Simulation summary

## Pt2 Se6 Sn1 in P-3m1
LDA (VWN) results
density of states within about 0.2 eV of the Fermi level: 0.131 states/eV per atom

## Co4 Ga1 Mn2 Pb1 in R-3m
r2SCAN meta-GGA results
remark: doubtful: it includes the strain energy of another functional's geometry
formation energy: 0.00 eV per atom

## O4 Ti1 V1 in I-4m2, at 12 gigapascals
GGA-PBEsol results
lattice constant a: 3.730 Å
lattice constant c: 8.750 Å
density: 4.442 g/cm³
mean distance to the nearest neighbour: 1.882 Å
shortest distance from O to its first shell of neighbours: 1.877 Å
longest distance from O to its first shell of neighbours: 1.974 Å

## C6 Si5 Sn1 in P3m1, +2.25% (0001) biaxial strain
GGA-PBE results
hole mass (harmonic mean over directions): 0.633 m_e
mean in-plane stress, positive in tension: 10.20 GPa

## ordered BaZr0.5Hf0.5O3 in Fm-3m
LAK results
calculated smallest direct gap: 4.096 eV

## Zr2MoN3 in P-3m1, -0.8% uniaxial strain along [0001]
GGA-PBEsol results
density of states within about 0.2 eV of the Fermi level: 0.505 states/eV per atom
energy relative to the unstrained cell: 0.521 meV/atom
uniaxial stress, positive in tension: -1.963 GPa

## GeS2 in I-42d, +2% uniaxial strain along [110]
PET-OMat-S (machine-learned potential) results
energy relative to the unstrained cell: 0.548 meV/atom
uniaxial stress, positive in tension: 0.336 GPa

## IrPS in Pmn21
PET-MAD-S 1.6+D3(BJ) (machine-learned potential) results
formation energy: -0.89 eV per atom

## Al2 In1 O6 Sc1 in R3, -1% (11-20) biaxial strain
HSE06 hybrid DFT results
calculated band gap: 5.24 eV

## Hf1 O8 Si1 Zn4 in I-4
GGA-PBE results
electron effective mass: 0.35 electron masses

## ordered Si0.5Ge0.125Sn0.375 in R3m
r2SCAN meta-GGA results
density of states within about 0.2 eV of the Fermi level: 0.144 states/eV per atom

## zincite (zinc oxide)
GW (G0W0 from PBE) results
calculated band gap: 2.02 eV
measured: band gap 3.37 eV (300 K)

## NiCoSi2 in P4/mmm, on the lattice of RuCoSi2
GGA-PBEsol results
mean distance to the nearest neighbour: 2.450 Å
mean distance from the Ni site to its 14 nearest neighbours: 2.630 Å

## C3 Si2 Ti1 in P3m1, -1.5% (0001) biaxial strain
GGA-PBEsol results
remark: doubtful
hole mass (harmonic mean over directions): 0.837 m_e

## ordered W0.5Mo0.5O3 in P4/nmm, -0.5% (110) biaxial strain
GGA-PBEsol results
calculated smallest direct gap: 0.360 eV

## Ge1 In1 Mg1 in F-43m
DFT-LDA results
volume: 23.2 Å³ per atom

## Al2 As1 In1 P2 in P3m1, +1.12% shear deformation between [1-100] and [11-20]
GW (G0W0 from PBE) results
calculated smallest direct gap: 1.353 eV

## B2 C2 La1 in P4/mbm, -1% (001) biaxial strain
GGA-PBE results
strain normal to the (001) plane: 0.457 %

## Ag1 Cl3 Li2 in C2/m
SevenNet-0+D3(BJ) (machine-learned potential) results
bulk modulus: 45 GPa

## Cd1 Cl1 Hg1 P1 in Pmm2, +1.2% (010) biaxial strain
PBE+D3(BJ) results
calculated band gap: 1.06 eV

## Ge1 K2 Na2 Se4 in Fddd
r2SCAN meta-GGA results
remark: without LO-TO splitting
highest zone-center phonon: 288 cm⁻¹

## O6 Pb1 Sr1 Zr2 in Fm-3m
r2SCAN meta-GGA results
calculated band gap: 3.45 eV

## Al3 As2 P1 in P3m1, (0001) biaxial strain, ε_∥ = +1.5%, ε_⊥ = 0
GGA-PBEsol results
energy relative to the unstrained cell: 5.553 meV/atom
mean in-plane stress, positive in tension: 2.665 GPa

## O6 Pb1 Ru1 Sr2 in I4/m, lattice fixed to that of Sr2RuSnO6
GGA-PBE results
magnetic moment: 0.21 μB per atom

## carobbiite (potassium fluoride)
GGA-PBE results
bulk modulus: 29 GPa
measured: bulk modulus 30.7 GPa (298 K, compressibility)

## Ag1 Cu2 Ir1 in Pmm2
PET-OMat-S (machine-learned potential) results
shear modulus (Hill average): 50.30 GPa
Young's modulus (Hill average): 135.8 GPa
Poisson's ratio (Hill average): 0.350
longitudinal speed of sound in a polycrystal: 4.180 km/s
transverse speed of sound in a polycrystal: 2.009 km/s
elastic Debye temperature: 277.5 K

## Au2 P3 in C2/m, +4.5% uniaxial strain parallel to [001]
r2SCAN meta-GGA results
energy relative to the unstrained cell: 7.981 meV/atom
uniaxial stress, positive in tension: 3.007 GPa

## S5 Se1 Sn3 in P3m1, -2.25% (0001) biaxial strain
HSE06@PBE results
calculated band gap: 1.23 eV

## K2NiF4-type Ba2RuO4, -2% uniaxial strain parallel to [100]
GGA-PBE results
volume: 15.7 Å³ per atom

## Mo1 S4 Zr1 in P-6m2, +0.8% uniaxial strain parallel to [0001]
rSCAN results
calculated band gap: 0.00 eV

## As2 Ga3 P1 in P3m1
TPSS results
calculated band gap: 0.99 eV

## Cs1 La1 O6 Zr2 in Amm2, -2% uniaxial strain parallel to [010]
GGA-PBE results
volume: 14.8 Å³ per atom